According to r2SCAN+rVV10, a gain peak (mostly the antisymmetric C-H stretch of CH3 bonded to N; the higher in wavenumber of 2 such) in the infrared difference spectrum (after less before, reacting groups only, field normal to the surface, 20 cm-1 line width) of the step SiMe3(NMe2) → SiMe3* + NMe2* on p(2×2) buckled-dimer reconstruction of clean Si(100) (1.2 nm² cell) (remark: not checked against measurements; this method's intensities are noisy on Si and Ge, and weak ones by twofold or more; the product may have lower forms) has an increase in I$_{IR}$ per cell, reported as one line of the same peak amplitude of 20 km/mol.